Computed values

Formula & Case & Theory & Remark & Longitudinal wave velocity along the c axis at constant electric displacement [km s⁻¹] \\
\hline
wurtzite GaN with Ca on 16.7% of the cation sites and Zr on 16.7% of the cation sites & (0001) film at 0% biaxial strain, one quasi-random Ga32Ca8Zr8N48 cell & r²SCAN & not checked against measurements & 6.61 \\